a Si dangling bond (backed by two Si and one O) with added SH near the interface of Al2O3 on Si(001), 0.6 Å into the Si from interface 2, the lower (001) face of Si against Al2O3
functional: r2SCAN
remark: one site in one model; the passivant also bonds to other atoms; this method missed its lab check
d(S-H), q = 0: 1.350 Å
ωe of the S-H stretch, charge state 0: 2613 cm⁻¹
anharmonic S-H stretch wavenumber, charge state 0: 2510 cm⁻¹
harmonic S-D stretch wavenumber at charge state 0: 1876 cm⁻¹
anharmonic S-D stretching frequency, charge state 0: 1823 cm⁻¹